First-principles data

Formula; Space group; Case; observed; Theory; Result
Zn2AlTaN4; I-42m, no. 121; temperature: 300; -; HSE06; "lattice thermal conductivity in its best direction at 300 K by the Boltzmann equation in HSE06 45.58 W/(m K); mean lattice thermal conductivity with one isotope of each element at 300 K by the Boltzmann equation in HSE06 45.88 W/(m K); share of the heat-carrying phonons' scattering that is by four-phonon collisions at 300 K by the Boltzmann equation in HSE06 4.0 %; free path beyond which half of the heat is carried at 300 K by the Boltzmann equation in HSE06 242.3 nm; lattice thermal conductivity along a at 300 K by the Boltzmann equation in HSE06 45.58 W/(m K); lattice thermal conductivity along b at 300 K by the Boltzmann equation in HSE06 45.58 W/(m K)"
Li2AuTaTe4; P-42m; temperature: 300; -; HSE06; "lattice thermal conductivity in its best direction at 300 K by the Boltzmann equation in HSE06 4.03 W/(m K); mean lattice thermal conductivity with one isotope of each element at 300 K by the Boltzmann equation in HSE06 2.34 W/(m K); share of the heat-carrying phonons' scattering that is by four-phonon collisions in HSE06 at 300 K 36 %; free path beyond which half of the heat is carried at 300 K by the Boltzmann equation in HSE06 94.3 nm; lattice thermal conductivity along a at 300 K by the Boltzmann equation in HSE06 1.48 W/(m K); lattice thermal conductivity along b at 300 K by the Boltzmann equation in HSE06 1.48 W/(m K)"
cotunnite HfO2; -; -; -; HSE06; lattice thermal conductivity in its best direction at 300 K by the Boltzmann equation in HSE06 8.17 W/(m K)
CuBe2BS4; P-42m, no. 111; -; -; HSE06; lattice thermal conductivity in its best direction at 300 K by the Boltzmann equation in HSE06 21.14 W/(m K)
Be2PN3; Cc; -; -; HSE06; lattice thermal conductivity in its best direction at 300 K by the Boltzmann equation in HSE06 173.70 W/(m K)
CsRbGa2TaO5(AsO4); Pm, no. 6; -; -; HSE06; lattice thermal conductivity in its best direction at 300 K by the Boltzmann equation in HSE06 0.98 W/(m K)
magnesite (MgCO3); -; temperature: 300, grain: 20; thermal conductivity 5.83 W/(m K) (magnesite, polycrystal, 298 K); HSE06; "lattice thermal conductivity in its best direction at 300 K by the Boltzmann equation in HSE06 15.31 W/(m K); mean lattice thermal conductivity with one isotope of each element at 300 K by the Boltzmann equation in HSE06 15.57 W/(m K); share of the heat-carrying phonons' scattering that is by four-phonon collisions at 300 K by the Boltzmann equation in HSE06 13.9 %; free path beyond which half of the heat is carried at 300 K by the Boltzmann equation in HSE06 18.6 nm; lattice thermal conductivity along a at 300 K by the Boltzmann equation in HSE06 15.31 W/(m K); lattice thermal conductivity along b at 300 K by the Boltzmann equation in HSE06 15.31 W/(m K)"
Si5C6; R-3c; temperature: 300; -; HSE06; "lattice thermal conductivity in its best direction at 300 K by the Boltzmann equation in HSE06 157.27 W/(m K); mean lattice thermal conductivity with one isotope of each element at 300 K by the Boltzmann equation in HSE06 163.48 W/(m K); share of the heat-carrying phonons' scattering that is by four-phonon collisions at 300 K by the Boltzmann equation in HSE06 1.1 %; free path beyond which half of the heat is carried at 300 K by the Boltzmann equation in HSE06 521.1 nm; lattice thermal conductivity along a at 300 K by the Boltzmann equation in HSE06 157.27 W/(m K); lattice thermal conductivity along b at 300 K by the Boltzmann equation in HSE06 157.27 W/(m K)"